Computed values

DFT-LDA predicts that Hf6VCN6 (space group #139) has a density of electronic states g(E) within roughly 0.4 eV on either side of the Fermi level of 0.387 states/eV per atom.
hybrid DFT (HSE06) gives a neutral copper antisite on the lanthanum site (Cu_La) in La2PdCu3As4 (space group #115) (30-atom cell) a density of electronic states g(E) within roughly 0.4 eV on either side of the Fermi level of 0.283 states/eV per atom.
WC gives Pt7Ag (space group Fm-3m) a density of electronic states g(E) within roughly 0.4 eV on either side of the Fermi level of 1.195 states/eV per atom.
hybrid DFT (HSE06) gives a neutral chromium vacancy defect (Vac_Cr) in Nb3Cr (space group #225) (32-atom cell) a density of electronic states g(E) within roughly 0.4 eV on either side of the Fermi level of 0.990 states/eV per atom.
r2SCAN+D3(BJ) gives 1T-VSe2 (space group #164) a density of electronic states g(E) within roughly 0.4 eV on either side of the Fermi level of 0.587 states/eV per atom, a spin polarization near the Fermi level of 79.44 % and a highest spin moment of any atom of 1.371 μ_B.
DFT (PBEsol) predicts that a neutral barium antisite on the zirconium site (Ba_Zr) (site 2 of 3) in Ba2Zr6O13 (space group #12) (42-atom cell) has a density of electronic states g(E) within roughly 0.4 eV on either side of the Fermi level of 0.143 states/eV per atom.
mTASK gives PbO2 (space group #62) (remark: doubtful: the average over energy may be far from the value at the Fermi level itself, and can even change the other way) a density of electronic states g(E) within roughly 0.4 eV on either side of the Fermi level of 0.356 states/eV per atom.
DFT (PBEsol) gives a silver dopant on a copper site (Ag_Cu) in Zr2CuP (space group #38) (1 in 7) (remark: doubtful: it relaxed to a cell whose proportions differ from the given one's by over 8%) a density of electronic states g(E) within roughly 0.4 eV on either side of the Fermi level of 0.637 states/eV per atom.
DFT (r2SCAN) gives a neutral carbon vacancy defect (Vac_C) (next to 5 Hf and 1 Nb) in Hf3NbC4 (space group #65) (32-atom cell) a density of electronic states g(E) within roughly 0.4 eV on either side of the Fermi level of 0.214 states/eV per atom.
r2SCAN+D3(BJ) predicts that Se substituting for Te in PtTe (space group R-3m) (1 in 26) has a density of electronic states g(E) within roughly 0.4 eV on either side of the Fermi level of 0.420 states/eV per atom.
DFT (PBEsol) predicts that a neutral Ta-on-W antisite in TaW2 (space group I4/mmm) (27-atom cell) has a density of electronic states g(E) within roughly 0.4 eV on either side of the Fermi level of 0.496 states/eV per atom.
DFT-LDA predicts that In6GaTe4Se3 (space group #8) has a density of electronic states g(E) within roughly 0.4 eV on either side of the Fermi level of 0.416 states/eV per atom.
DFT-LDA gives a neutral germanium vacancy defect (Vac_Ge) (site 3 of 4) in Pt4Ni4Ge5Si3 (space group #8) (32-atom cell) a density of electronic states g(E) within roughly 0.4 eV on either side of the Fermi level of 0.347 states/eV per atom.
hybrid DFT (HSE06) gives a neutral Pd-on-In antisite in La2Pd2In (space group P4/mbm) (30-atom cell) a density of electronic states g(E) within roughly 0.4 eV on either side of the Fermi level of 0.504 states/eV per atom.
DFT (r2SCAN) gives a neutral arsenic antisite on the gallium site (As_Ga) (next to 1 As and 3 Sb) in In3Ga3AsSb5 (space group #8) (36-atom cell) a density of electronic states g(E) within roughly 0.4 eV on either side of the Fermi level of 0.092 states/eV per atom.
DFT-LDA gives a neutral aluminum self-interstitial (Al_i) in CaAl2Si2 (space group #194) (30-atom cell) a density of electronic states g(E) within roughly 0.4 eV on either side of the Fermi level of 0.238 states/eV per atom.
DFT (PBEsol) gives a neutral platinum antisite on the tungsten site (Pt_W) in W2Mo7Pt3 (space group #6) (24-atom cell) a density of electronic states g(E) within roughly 0.4 eV on either side of the Fermi level of 0.782 states/eV per atom.
DFT (r2SCAN) gives a nitrogen dopant on a carbon site (N_C) in Nb4ZnAlC2 (space group #187) (1 in 8) a density of electronic states g(E) within roughly 0.4 eV on either side of the Fermi level of 0.435 states/eV per atom.
SOGGA gives Ba2Zn2GeSn (space group #187) a density of electronic states g(E) within roughly 0.4 eV on either side of the Fermi level of 0.409 states/eV per atom.
r2SCAN+D3(BJ)-ATM+SOC gives phi-AgIn2 (space group I4/mcm) (remark: doubtful) a density of electronic states g(E) within roughly 0.4 eV on either side of the Fermi level of 0.345 states/eV per atom.
hybrid DFT (HSE06) gives NbWS3Se (space group #156) a density of electronic states g(E) within roughly 0.4 eV on either side of the Fermi level of 0.325 states/eV per atom.
r2SCAN+SOC predicts that La2RhPtP2 (space group P3m1) has a density of electronic states g(E) within roughly 0.4 eV on either side of the Fermi level of 0.446 states/eV per atom.
SCAN predicts that A15 Mo3Ge (space group Pm-3n) has a density of electronic states g(E) within roughly 0.4 eV on either side of the Fermi level of 0.469 states/eV per atom.
AM05 gives P substituting for C (site 2 of 4) in Ti4Ta3NbC8 (space group C2/m) (12.5% P) a density of electronic states g(E) within roughly 0.4 eV on either side of the Fermi level of 0.360 states/eV per atom.
hybrid DFT (HSE06) predicts that Si substituting for Ga in Ti3Zn2Ga (space group C2/m) (1 in 6) has a density of electronic states g(E) within roughly 0.4 eV on either side of the Fermi level of 0.625 states/eV per atom.
r2SCAN+SOC predicts that a sodium dopant on a calcium site (Na_Ca) in CaYSe2 (space group #123) (1 in 8) has a density of electronic states g(E) within roughly 0.4 eV on either side of the Fermi level of 0.275 states/eV per atom.
HSEsol gives Hf2Zr2NbS10 (space group #164) a density of electronic states g(E) within roughly 0.4 eV on either side of the Fermi level of 0.147 states/eV per atom.
DFT (PBEsol) predicts that Ti3TaAl8 (space group Amm2) has a density of electronic states g(E) within roughly 0.4 eV on either side of the Fermi level of 0.445 states/eV per atom.
DFT (PBEsol) predicts that a neutral Pt vacancy in MgPtCu4 (space group F-43m) (24-atom cell) has a density of electronic states g(E) within roughly 0.4 eV on either side of the Fermi level of 0.362 states/eV per atom.
DFT (PBEsol) predicts that a neutral silver vacancy defect (Vac_Ag) (next to 10 Ag and 2 Cr) in CrAg7 (space group #225) (32-atom cell) has a density of electronic states g(E) within roughly 0.4 eV on either side of the Fermi level of 0.314 states/eV per atom, a spin polarization near the Fermi level of -6.45 %, a M_tot per cell of 17.67 μ_B and a highest spin moment of any atom of 3.955 μ_B.
hybrid DFT (HSE06) predicts that a gold dopant on a titanium site (Au_Ti) in anti-CdI2-type Ti2O (space group #164) (5.56% Au) has a density of electronic states g(E) within roughly 0.4 eV on either side of the Fermi level of 0.300 states/eV per atom.
hybrid DFT (HSE06) predicts that Na substituting for Mg in AlB2-type MgB2 (space group P6/mmm) (1 in 8) has a density of electronic states g(E) within roughly 0.4 eV on either side of the Fermi level of 0.190 states/eV per atom.